DFT results

Q: What does HSE06//r2SCAN+rVV10 give for pristine InP(110) after adsorption of 0.7 HCl/nm² (cell area 1.47 nm²) (remark: r2SCAN+rVV10 missed its lab check on level shifts)?
A: The vacuum level shift relative to the unmodified surface, referenced to the electrostatic potential deep in the slab is 0.31 eV.

Q: What does RPBE//r2SCAN+rVV10 give for hydroxylated monoclinic HfO2(-111) with terminal and bridging OH coverages of 2.3 and 2.3 per nm², in which 1.5 OH per nm² have been replaced by F (cell area 1.31 nm²)?
A: The vacuum level shift relative to the unmodified surface, referenced to the electrostatic potential deep in the slab is 0.15 eV.